formula	symmetry	system	method	remark	result
ZnAl2S4	Fd-3m	-	MPB, on r²SCAN with the gap of HSE06	-	minimum waveguide pitch (two guides, λ = 450 nm) 523 nm
NaBaAsTe₃	P3̄	-	r²SCAN+D3	-	enthalpy of formation -0.94 eV per atom
Ga2CN	P-4m2	-	r2SCAN meta-GGA	-	atomic volume 11.9 Å^3/atom
Ag₂ZnTiTe₄	I4̄2m	temperature: 600, bands: hse06, carriers: holes, doping: 19	strained cells' levels (r²SCAN, without spin-orbit coupling)	-	DP constant for holes 1.7 eV
BiSb₃Te₆	R3̄m	-	optB86b-vdW	-	net magnetization 0.00 Bohr magnetons per atom
CdIn₇Ga₂ON₉	P1	-	r2SCAN meta-GGA	-	shear modulus μ 58 GPa; Young modulus 154 GPa
Bi₂HfO₄F₂	I4/mmm	wavelength: 248, thickness: 2000, diameter: 80, bias: 5, gap: HSE06, bands: semilocal	AMSET (on r²SCAN's bands)	-	μe in the photodiode 38.9 cm²/Vs; hole drift mobility in the photodiode 6.7 cm²/Vs
Be₃N₂ (beryllium nitride)	Ia3̄	temperature: 300	Boltzmann equation in PET-MAD, on a structure that the potential relaxed and DFT didn't	-	wave-like tunneling fraction of κL at 300 K from the Boltzmann transport equation with a machine learning potential 10.45 %; relative weight of the four-phonon channel in the scattering of phonons that carry heat, from MLIP-based Boltzmann transport at 300 K 2.2 %; phonon MFP at 50% of cumulative κL at 300 K from the Boltzmann transport equation with an MLIP 70.4 nm; κL along a at 300 K (MLIP, BTE) 43.41 W/mK; lattice contribution to the thermal conductivity along b at 300 K (Boltzmann transport, ML interatomic potential) 43.41 W/mK; κL along c at 300 K (MLIP-BTE) 43.41 W/mK
GaAlGeSiAs₂	P3m1	-	an optimally tuned hybrid (PBE-based)	-	SR exact-exchange weight from optimal tuning 26.5 %; spatial spread of the Wannier orbital on which the hybrid functional is tuned 4.21 Å²
CoNi3Be5	P3m1	-	r2SCAN meta-GGA	-	r2SCAN plasma frequency 5.00 eV; r2SCAN resistivity of a square wire of width 8 nm at 300 K 15.3 uOhm cm; ρph(77 K) from Ziman's formula with r2SCAN 0.73 uOhm cm; τ_Drude (300 K, r2SCAN) 23.7 fs; phonon-limited temperature coefficient of resistivity α (300 K) 0.434 % per K; ρ_max/ρ_min over crystal directions in r2SCAN 2.88
Y₄SiSe₃	R3̄m	-	DFT (PBEsol)	-	shear modulus μ 45 GPa; Young modulus 112 GPa
KFePt₂O₆	P3̄1m	-	r²SCAN+U	the magnetic order is undecided	maximum local moment m_max 3.99 μB; magnetization 0.37 T; energy of the lowest non-ferromagnetic order relative to the ferromagnetic state 0.0 meV per magnetic atom
BeAl₉BO₁₆	R3m	-	r2SCAN meta-GGA	-	bulk modulus 204 GPa
Zr₅N₄	P3̄m1	-	r²SCAN+D4, with independent particles	-	optical constant k of the film at 193 nm 1.61; film refractive index at 193 nm 2.17
Zr₃TiO₄S₄	P4mm	-	HSE06 hybrid DFT	-	atomic volume 13.1 Å^3/atom
Ba₂TiO₄ (barium orthotitanate)	Pnma	-	r2SCAN meta-GGA	-	net magnetization 0.00 Bohr magnetons per atom